First-principles data

amorphous InGaZnO_x (In/Ga/Zn molar ratio 2/1/3), O atom (bonded to 2 In and 2 Zn; 2.41 Å from the defect) at an O vacancy (charge +2; the missing O was bonded to 2 In and 1 Zn; nearest metals Zn at 2.1 Å, In at 2.4 Å, In at 2.8 Å, Zn at 3.1 Å and Zn at 3.1 Å) / r²SCAN (remark: not checked against measurements; a learned potential made the glass; includes a lasting rearrangement of the glass; without the cell's charged background, about 0.2 eV higher per unit of positive charge; with the core hole its sign may differ) / initial-state oxygen 1s core-electron binding energy minus its mean value in the film without defects: -0.02 eV / initial-state ΔBE(O 1s) vs. the same atom without the defect: 0.20 eV
Ga-Zn-O in the amorphous phase (Ga:Zn at. ratio 5:1), O atom (bonded to 3 Ga; 2.81 Å from the defect) at interstitial H (charge -1; as H on metal; nearest metals Ga at 1.6 Å, Ga at 2.3 Å, Ga at 2.8 Å, Ga at 2.9 Å and Zn at 3.0 Å) / r²SCAN (remark: not checked against measurements; a learned potential made the glass; usually not the lowest form at this charge; without the cell's charged background, about 0.2 eV higher per unit of positive charge; with the core hole its sign may differ) / initial-state oxygen 1s core-electron binding energy minus its mean value in the film without defects: 0.24 eV / initial-state ΔBE(O 1s) vs. the same atom without the defect: -0.04 eV
In-Ga-O in the amorphous phase (In:Ga at. ratio 1:5), O atom (bonded to 1 In and 2 Ga; 3.19 Å from the defect) at an O vacancy (charge 0; the missing O was bonded to 3 Ga; nearest metals Ga at 1.5 Å, Ga at 1.7 Å, Ga at 1.9 Å, Ga at 3.6 Å and Ga at 3.6 Å) / r²SCAN (remark: not checked against measurements; a learned potential made the glass; with the core hole its sign may differ) / initial-state oxygen 1s core-electron binding energy minus its mean value in the film without defects: -0.10 eV / initial-state ΔBE(O 1s) vs. the same atom without the defect: -0.13 eV
Ga-Zn-O in the amorphous phase (Ga:Zn at. ratio 1:2), O atom (bonded to 4 Zn; 3.81 Å from the defect) at interstitial H (charge +1; as a hydroxyl; nearest metals Ga at 2.5 Å, Zn at 2.5 Å, Zn at 2.8 Å, Ga at 3.0 Å and Zn at 3.3 Å) / r²SCAN (remark: not checked against measurements; a learned potential made the glass; includes a lasting rearrangement of the glass; without the cell's charged background, about 0.2 eV higher per unit of positive charge; with the core hole its sign may differ) / initial-state oxygen 1s core-electron binding energy minus its mean value in the film without defects: -0.12 eV / initial-state ΔBE(O 1s) vs. the same atom without the defect: 0.11 eV
amorphous InGaZnO_x (In/Ga/Zn molar ratio 4/1/1), O atom (bonded to 2 In and 1 Ga; 2.30 Å from the defect) at interstitial H (charge +1; as a hydroxyl; nearest metals Ga at 2.3 Å, Ga at 2.6 Å, In at 2.7 Å, Zn at 3.2 Å and In at 3.2 Å) / r²SCAN (remark: not checked against measurements; a learned potential made the glass; without the cell's charged background, about 0.2 eV higher per unit of positive charge; with the core hole its sign may differ) / initial-state oxygen 1s core-electron binding energy minus its mean value in the film without defects: -0.14 eV / initial-state ΔBE(O 1s) vs. the same atom without the defect: 0.10 eV
amorphous InGaZnO_x (In/Ga/Zn molar ratio 1/4/1), O atom (bonded to 2 Ga and 1 Zn; 1.61 Å from the defect) at interstitial H (charge +1; as a hydroxyl; nearest metals Zn at 2.5 Å, Ga at 2.5 Å, Ga at 2.6 Å, Zn at 2.6 Å and Ga at 2.7 Å) / r²SCAN (remark: not checked against measurements; a learned potential made the glass; without the cell's charged background, about 0.2 eV higher per unit of positive charge; with the core hole its sign may differ) / initial-state oxygen 1s core-electron binding energy minus its mean value in the film without defects: -0.10 eV / initial-state ΔBE(O 1s) vs. the same atom without the defect: 0.72 eV
Ga2O3 in the amorphous phase, O atom (bonded to 3 Ga; 3.91 Å from the defect) at interstitial H (charge -1; as a hydroxyl; nearest metals Ga at 2.4 Å, Ga at 2.5 Å, Ga at 2.8 Å, Ga at 3.0 Å and Ga at 3.0 Å) / r²SCAN (remark: not checked against measurements; a learned potential made the glass; metals trap two of the electrons; includes a lasting rearrangement of the glass; without the cell's charged background, about 0.2 eV higher per unit of positive charge; with the core hole its sign may differ) / initial-state oxygen 1s core-electron binding energy minus its mean value in the film without defects: -0.47 eV / initial-state ΔBE(O 1s) vs. the same atom without the defect: -0.25 eV
amorphous InGaZnO_x (In/Ga/Zn molar ratio 5/1/3), O atom (bonded to 1 In, 1 Ga and 2 Zn; 3.00 Å from the defect) at an O vacancy holding one H (charge -1; as H on metal; the missing O was bonded to 3 In and 1 Zn; nearest metals In at 1.6 Å, In at 2.0 Å, Zn at 2.1 Å, In at 2.7 Å and In at 3.4 Å) / r²SCAN (remark: not checked against measurements; a learned potential made the glass; it may ionize in a larger cell; metals trap two of the electrons, and in HSE06 such forms are almost never as stable as charge +1; without the cell's charged background, about 0.2 eV higher per unit of positive charge; with the core hole its sign may differ) / initial-state oxygen 1s core-electron binding energy minus its mean value in the film without defects: -0.18 eV / initial-state ΔBE(O 1s) vs. the same atom without the defect: -0.09 eV